Computed values

formula	space group	case	theory	remark	result
Ag₂HPO₄ (disilver hydrogen phosphate)	P3₁12, no. 151	Ni(Ag) (5-fold site), 1 in 6	r²SCAN+rVV10	doubtful: the moment doesn't fit the electron count, so bands are partly filled on this k-mesh	total spin magnetic moment of the cell 1.875 Bohr magnetons; largest local magnetic moment (spin contribution) 1.649 Bohr magnetons
cubic zirconium pyrovanadate	Pa3̄, no. 205	Ir(Zr), 1 in 4	optB88-vdW	-	total spin magnetic moment of the cell 1 Bohr magnetons; largest local magnetic moment (spin contribution) 0.497 Bohr magnetons
alpha-NiMoO4	C2/m	Li substituting for Mo (site 1 of 2), 1 in 4	N12	-	total spin magnetic moment of the cell 7.001 Bohr magnetons; largest local magnetic moment (spin contribution) 1.444 Bohr magnetons
PbMn2Br6	-	Te substituting for Br (next to 3 Mn) in a sheet, 1 in 18	BEEF-vdW	-	total spin magnetic moment of the cell 29 Bohr magnetons; largest local magnetic moment (spin contribution) 4.460 Bohr magnetons
delafossite YCuO₂	R3̄m, no. 166	Sb(Cu), 1 in 7	SCAN+rVV10	-	total spin magnetic moment of the cell 2 Bohr magnetons; largest local magnetic moment (spin contribution) 0.456 Bohr magnetons
Cu₂CdSiSe₂Te₂	C2, no. 5	Bi(Si), 1 in 5	TM	doubtful: the moment doesn't fit the electron count, so bands are partly filled on this k-mesh	total spin magnetic moment of the cell 0.751 Bohr magnetons; largest local magnetic moment (spin contribution) 0.084 Bohr magnetons
gallium aluminum nitride (GaAl₂N₃)	C2/m, no. 12	Vac(N)⁰ (site 1 of 4), 48-atom cell	DFT-PBEsol	doubtful	total spin magnetic moment of the cell 0.288 Bohr magnetons; largest local magnetic moment (spin contribution) 0.033 Bohr magnetons
manganese bismuth sulfide (MnBi₂S₄)	I4₁/amd, no. 141	Cr(Mn), 1 in 4	DFT-r2SCAN	-	total spin magnetic moment of the cell 1 Bohr magnetons; largest local magnetic moment (spin contribution) 4.341 Bohr magnetons
ZrGeO4	I41/a	Sc substituting for Ge, 1 in 8	DFT-PBEsol	-	total spin magnetic moment of the cell 0.998 Bohr magnetons; largest local magnetic moment (spin contribution) 0.089 Bohr magnetons
CsMgBr₃ (caesium magnesium bromide)	P6₃/mmc, no. 194	Brᵢ⁰, 30-atom cell	DFT-PBEsol	-	total spin magnetic moment of the cell 1 Bohr magnetons; largest local magnetic moment (spin contribution) 0.337 Bohr magnetons
magnesium cadmium zinc sulfide (Mg₆CdZnS₈)	P4/mmm, no. 123	Bi(S) (next to 6 Mg), 1 in 16	DFT-HSE06	doubtful	total spin magnetic moment of the cell 1 Bohr magnetons; largest local magnetic moment (spin contribution) 0.339 Bohr magnetons
cubic trihafnium tetranitride	-	Ir(Hf), 1 in 12	r²SCAN+rVV10	-	total spin magnetic moment of the cell 1 Bohr magnetons; largest local magnetic moment (spin contribution) 0.408 Bohr magnetons
lithium chromium bromide (LiCrBr₄)	-	Vac(Cr)⁰ in a sheet, 36-atom cell	DFT-r2SCAN	-	total spin magnetic moment of the cell 12 Bohr magnetons; largest local magnetic moment (spin contribution) 2.963 Bohr magnetons
K2AgCuTe2	P-6m2	Pb substituting for Ag, 1 in 4	LAK	doubtful: the moment doesn't fit the electron count, so bands are partly filled on this k-mesh	total spin magnetic moment of the cell 0.778 Bohr magnetons; largest local magnetic moment (spin contribution) 0.194 Bohr magnetons
Sr₂CoZnO₂Se₂	Cm, no. 8	S(O) (next to 1 Zn), 1 in 8	GAM	-	total spin magnetic moment of the cell 0.001 Bohr magnetons; largest local magnetic moment (spin contribution) 2.252 Bohr magnetons
rubidium silver zinc selenide (RbAgZnSe₂)	C2/m, no. 12	Pb(Ag), 1 in 6	DFT-r2SCAN	-	total spin magnetic moment of the cell 1 Bohr magnetons; largest local magnetic moment (spin contribution) 0.320 Bohr magnetons
CuP2O4H4	P21/c	Si substituting for P, 25% Si	LDA+U	-	total spin magnetic moment of the cell 1 Bohr magnetons; largest local magnetic moment (spin contribution) 0.658 Bohr magnetons
Ga₂GeO₅	Pnnm, no. 58	W(Ge), 1 in 4	optB88-vdW	doubtful: the moment doesn't fit the electron count, so bands are partly filled on this k-mesh	total spin magnetic moment of the cell 1.848 Bohr magnetons; largest local magnetic moment (spin contribution) 1.270 Bohr magnetons
Sr2CuInO3S	P4/nmm	K substituting for Sr (4-fold site), 1 in 8	DFT-PBEsol	doubtful	total spin magnetic moment of the cell 0.232 Bohr magnetons; largest local magnetic moment (spin contribution) 0.024 Bohr magnetons
LiMnAs	P4/nmm	neutral As vacancy, 24-atom cell	DFT (LDA)	doubtful: a missing or small moment may come from starting with too little spin, or none	total spin magnetic moment of the cell 0.000 Bohr magnetons
Al2Ge2O7	P21/m	neutral Al-on-Ge antisite (site 1 of 2), 44-atom cell	DFT (LDA)	-	total spin magnetic moment of the cell 1 Bohr magnetons; largest local magnetic moment (spin contribution) 0.353 Bohr magnetons
cesium hafnium bromide (CsHf₂Br₉)	P2/c, no. 13	Te(Br) (site 2 of 5), 1 in 36	DFT-PBEsol	-	total spin magnetic moment of the cell 1 Bohr magnetons; largest local magnetic moment (spin contribution) 0.483 Bohr magnetons
Mg2GaAl3O8	R3m	neutral Mg-on-Al antisite, 56-atom cell	r²SCAN+D3(BJ)-ATM	doubtful: the cell isn't fully relaxed	total spin magnetic moment of the cell 1 Bohr magnetons; largest local magnetic moment (spin contribution) 0.175 Bohr magnetons
KLaTi2O6	P4/mmm	N substituting for O (site 2 of 3), 4.17% N	DFT (LDA)	-	total spin magnetic moment of the cell 1 Bohr magnetons; largest local magnetic moment (spin contribution) 0.671 Bohr magnetons